Simulation summary

We ran r²SCAN on KB5C (P4mm) and found that its average volume per atom is 10 A^3/atom.